GGA-PBEsol predicts that a 2-atom Bi cluster on Ti(0001) (lowest flat-lying form) (remark: the program warned about an electronic state; the slab's magnetism may be an artefact) has a shortest Bi-Bi distance in the cluster of 3.28 Å, a shortest distance to a surface Ti atom of 2.72 Å, a sum of the Hirshfeld spin moments of the cluster atoms of 0.0 Bohr magnetons and a metal–support adhesion energy of the whole cluster, with the free cluster held in its adsorbed shape (positive if bound) of 7.27 eV.
r2SCAN+rVV10 predicts that cluster of 4 Bi atoms on Cu(111) (energetically preferred 3D or upright adsorption geometry) has a shortest Bi-Bi distance in the cluster of 3.07 Å, a shortest distance to a surface Cu atom of 2.65 Å, an overall charge state of the cluster from Bader charge analysis of 0.42 e, a sum of the Hirshfeld spin moments of the cluster atoms of 0.0 Bohr magnetons and a metal–support adhesion energy of the whole cluster, with the free cluster held in its adsorbed shape (positive if bound) of 3.57 eV.
GGA-PBEsol gives a 3-atom Bi cluster on bare tetragonal W2N(001), of the β-Mo2N type (lowest flat-lying form) (remark: the surface is metastable, as it has a lower form) a shortest Bi-Bi distance in the cluster of 3.56 Å, a shortest distance to a surface N atom of 2.66 Å, an overall charge state of the cluster from Bader charge analysis of -0.27 e, a sum of the Hirshfeld spin moments of the cluster atoms of 0.0 Bohr magnetons and a metal–support adhesion energy of the whole cluster, with the free cluster held in its adsorbed shape (positive if bound) of 10.25 eV.
r2SCAN+rVV10 gives Bi_4/ML-MoS2 (ML = monolayer) (most stable of the structures adsorbed flat) (remark: the flat form isn't level) a shortest Bi-Bi distance in the cluster of 2.93 Å, a shortest distance to a surface S atom of 3.48 Å, an overall charge state of the cluster from Bader charge analysis of 0.27 e, a sum of the Hirshfeld spin moments of the cluster atoms of 0.1 Bohr magnetons and a metal–support adhesion energy of the whole cluster, with the free cluster held in its adsorbed shape (positive if bound) of 0.83 eV.
r2SCAN+rVV10 gives cluster of 2 Bi atoms on W(110) (most stable of the structures adsorbed flat) a shortest Bi-Bi distance in the cluster of 3.23 Å, a shortest distance to a surface W atom of 2.79 Å, an overall charge state of the cluster from Bader charge analysis of -0.28 e, a sum of the Hirshfeld spin moments of the cluster atoms of 0.0 Bohr magnetons and a metal–support adhesion energy of the whole cluster, with the free cluster held in its adsorbed shape (positive if bound) of 7.26 eV.
r2SCAN+rVV10 predicts that Bi4 cluster adsorbed on clean alpha-Al2O3(0001) (most stable of the structures adsorbed flat) (remark: the flat form isn't level) has a shortest Bi-Bi distance in the cluster of 2.96 Å, a shortest distance to a surface O atom of 2.30 Å, an overall charge state of the cluster from Bader charge analysis of 0.11 e, a sum of the Hirshfeld spin moments of the cluster atoms of 0.0 Bohr magnetons and a metal–support adhesion energy of the whole cluster, with the free cluster held in its adsorbed shape (positive if bound) of 2.56 eV.
r2SCAN+rVV10 predicts that the Bi_6 cluster on Ru(0001) with a 1/4 ML (2×2) O overlayer in hcp hollow sites (most stable of the structures adsorbed flat) (remark: the slab's magnetism may be an artefact; the flat form isn't level) has a shortest Bi-Bi distance in the cluster of 3.24 Å, a shortest distance to a surface O atom of 2.23 Å, an overall charge state of the cluster from Bader charge analysis of 1.36 e, a sum of the Hirshfeld spin moments of the cluster atoms of 0.0 Bohr magnetons and a metal–support adhesion energy of the whole cluster, with the free cluster held in its adsorbed shape (positive if bound) of 12.84 eV.
r2SCAN+rVV10 gives Bi_5 on graphene (most stable of the structures adsorbed flat) (remark: the program warned about an electronic state) a shortest Bi-Bi distance in the cluster of 2.82 Å, a shortest distance to a surface C atom of 3.67 Å, an overall charge state of the cluster from Bader charge analysis of 0.09 e, a sum of the Hirshfeld spin moments of the cluster atoms of 1.0 Bohr magnetons and a metal–support adhesion energy of the whole cluster, with the free cluster held in its adsorbed shape (positive if bound) of 0.85 eV.
r2SCAN+rVV10 gives 5-atom Bi cluster on H-covered Si(100)-(2×1), each dimer atom bearing one H (energetically preferred 3D or upright adsorption geometry) a shortest Bi-Bi distance in the cluster of 2.95 Å, a shortest distance to a surface H atom of 2.88 Å, an overall charge state of the cluster from Bader charge analysis of 0.15 e, a sum of the Hirshfeld spin moments of the cluster atoms of 0.8 Bohr magnetons and a metal–support adhesion energy of the whole cluster, with the free cluster held in its adsorbed shape (positive if bound) of 0.69 eV.
GGA-PBEsol predicts that the clean distorted cubic TaN(100) surface with an adsorbed Bi_3 cluster (most stable of the structures adsorbed flat) (remark: a soft, vacancy-free slab, unlike the real crystal) has a shortest Bi-Bi distance in the cluster of 2.95 Å, a shortest distance to a surface Ta atom of 2.96 Å, an overall charge state of the cluster from Bader charge analysis of -0.48 e, a sum of the Hirshfeld spin moments of the cluster atoms of 0.0 Bohr magnetons and a metal–support adhesion energy of the whole cluster, with the free cluster held in its adsorbed shape (positive if bound) of 4.55 eV.